DFT results

Crystal, Space group, System, measured, Functional, Formation energy [eV per atom]
cubic K₂EuIO₆, #225, -, -, DFT-r2SCAN, -1.70
monoclinic ReRuSiP, #4, -, -, DFT-r2SCAN, -0.42
orthorhombic YScGe₂, #38, -, -, DFT-r2SCAN, -0.91
CsH4BO4, P4/n, -, -, DFT-PBE, -1.54
KLi2FeO3, Cmcm, -, -, DFT-r2SCAN, -1.82
Ag2Se7S8, C2, -, -, DFT-PBE, 0.08
trigonal LiCaLaF₆, #143, -, -, DFT-r2SCAN, -4.07
B1 NbC, -, -, formation enthalpy -138 kJ/mol (298 K), DFT-r2SCAN, -0.64
tetragonal Mn₂FeP, #82, -, -, DFT-r2SCAN, -0.33
hexagonal NbP, #194, ISPIN = 1, -, DFT-PBE, -0.98
orthorhombic ZnSiN₂, -, -, -, r2SCAN+rVV10, -1.02
NaCrF4, P21/c, -, -, r2SCAN+U, -3.06
CuMg2O2Cl2, I4/mmm, -, -, r2SCAN+rVV10, -1.70
orthorhombic LiB₂H₇, #43, -, -, DFT-PBE, -0.20
NaPd3O4, Pm-3n, -, -, DFT-PBE, -0.74
orthorhombic TaON, #29, -, -, DFT-HSE06, -1.97